## shorted MIM capacitor with a wurtzite Al0.67Sc0.33N(0001) dielectric and Pd(110) electrodes, 8 cation monolayers (ML), ordered zigzag-chain arrangement of the rarer cation, fcc Pd lattice-matched to the film by strain, ideal abrupt interfaces, one domain, at the tail-of-P interface
r2SCAN+rVV10 results
remark: not checked against measurements; the electrode is strained by up to 5.6%; an electrode reconstructed
area-normalised count of contacts from film scandium to electrode palladium: 14.5 per nm²
min. contact length (film Sc to electrode Pd): 2.86 Å
mean contact distance between the film's scandium and the electrode's palladium atoms: 3.31 Å